DFT results

ordered SrSe0.5S0.5 (P4/mmm) / r²SCAN+rVV10 shifted to the HSE06 gap / onset of direct absorption at 1 per μm 3.75 eV / calculated onset above band gap 0.53 eV / onset of direct absorption at 10 per μm 3.90 eV / direct absorption at 589 nm 0.00 per μm / efficiency of an ideal solar cell 0.5 μm thick by direct absorption 0.6 %
CH3O3PSn (P21/c) / r²SCAN+rVV10 / mean Bader charge (Sn) 1.49 e / mean Bader charge (H) 0.06 e / mean Bader charge (C) -0.77 e / mean Bader charge (P) 3.68 e / mean Bader charge (O) -1.53 e
ordered Mg0.75Hg0.25 (P6_3/mmc) / r²SCAN / colour CIELAB (L*) 89 / colour CIELAB (a*) 0.00 / colour CIELAB (b*) -2 / colour CIELAB (C*) 2
Bi1 P1 Sn1 Sr2 (P2_1/m) / r²SCAN+rVV10 shifted to the HSE06 gap / refractive index at 589 nm (at 37° from a) 3.50 / refractive index at 589 nm (along b) 4.69 / refractive index at 589 nm (at 21° from c) 4.75